First-principles data

Ag (110)/LaGaO3 (100) interface / r²SCAN+rVV10 with HSE06 band edges (remark: this method failed a lab check: a barrier's change between two metals on one substrate) / ΦBn: 1.87 eV / ΦBp: 3.64 eV
Mo3Si (111) with a HfTe2 (0001) overlayer / r²SCAN+rVV10 / interfacial work of separation: 1.57 J/m2 / shortest film–substrate distance: 2.70 Å / work function difference (HfTe2 minus Mo3Si): 0.832 eV
NaF (001)–RuAl (110) interface / r²SCAN+rVV10 (remark: this method failed a lab check: a work of adhesion's change between two substrates) / interfacial work of separation: 0.390 J/m2 / min(W_sep, 2γ_metal): 0.391 J/m2 / wetting angle: 149 deg
DyNiSb (100) with a BaAgP (10-10) overlayer / r²SCAN+rVV10 / interfacial work of separation: 1.43 J/m2 / shortest film–substrate distance: 2.31 Å / interfacial dipole: -0.212 eV